Simulation summary

Compound & Case & Theory & Result \\
\hline
third transition state in the aqueous cleavage of the Hf-N bond of Hf(NH2)3-NHHf(NH2)3 (a cluster model of a nitrogen-rich nitride of Hf) by HF2⁻ & 3 further explicit waters, etchant at 1 mol/L, a path on which the metal first binds the new group; at this point: Hf-F forms & B3LYP-D4/C-PCM & internuclear distance of the scissile Hf–N bond to the leaving group 2.249 Å; imaginary-mode frequency ν$_i$ (magnitude) 83 1/cm; forming Hf–F bond distance 3.082 Å; angle of the bond being formed to the leaving-group bond 135 ° \\
the second transition state in the aqueous cleavage of the Hf-N bond of HfF3-NH2 (a cluster model of the oxidised surface of a nitride of Hf) by H2O2 (keeping its O-O bond) & 3 further explicit waters, etchant at 1 mol/L, a path on which the metal first binds the new group; at this point: 3 H transfers & B3LYP-D4/C-PCM & internuclear distance of the scissile Hf–N bond to the leaving group 2.386 Å; imaginary-mode frequency ν$_i$ (magnitude) 632 1/cm \\